Computed values

| compound | space group | system | functional | result |
|---|---|---|---|---|
| CuPdO2 | Pmmm | - | r2SCAN | mass per unit volume 7.19 g/cm3; cohesion energy 4.08 eV per atom; D(E_F) 0.28 per eV per atom |
| AuLa3Mg3Ni2 | P-62m | compare: mixture | RPBE against the same mixture | energy above the competing-phase mixture (RPBE) 7 meV/atom |